Computed values

Formula  System  Functional  Remark  Result
gaseous ZnMeF  name: fluoro(methyl)zinc  ωB97M-V//ωB97X-D3(BJ)  not checked against measurements; the ion is at best metastable; a dipole-bound anion wouldn't show in this basis  adiabatic electron affinity -0.06 eV
gaseous ZrFCl2  name: dichlorofluorozirconium  CCSD(T)//ωB97X-D3(BJ)  not checked against measurements; a ground state's spin is unsure  adiabatic electron affinity 1.36 eV; anion vertical detachment energy 1.44 eV